{"compound": "amorphous SiO₂ with 4.1 OH/nm²", "system": "trichloro(cyclopentadienyl)hafnium adsorbed on a full inhibitor layer of (dimethylamino)trimethylsilane (bound by SiMe3(NMe2) + H* → SiC3H9* + C2H7N; 2.8 per nm²), less one molecule per cell,, in-plane cell area 1.45 nm², pressure of the gas 10 Pa", "method": "transition-state theory on optB88-vdW//r²SCAN+rVV10", "remark": "not checked against measurements; one patch of a glass that a learned potential made; the slab has a lower form; with estimated vibrations", "log10 of the equilibrium fractional coverage by the intact molecule, ignoring reactions (250 °C)": -5.5}